{"formula": "Cu3Pd13", "sg": "#38", "case": "point defect V_Cu^{0} (next to 1 Cu and 11 Pd), 32-atom cell", "xc": "DFT-r2SCAN", "mean radial displacement of the defect's first coordination shell (positive outward) [Å]": -0.017, "maximum atomic displacement in the host lattice [Å]": 0.033}
{"formula": "Al6Ni2CoRu3", "sg": "#139", "case": "point defect Co_Ru^{0} (site 2 of 2), 24-atom cell", "xc": "DFT-r2SCAN", "mean radial displacement of the defect's first coordination shell (positive outward) [Å]": -0.027, "maximum atomic displacement in the host lattice [Å]": 0.028}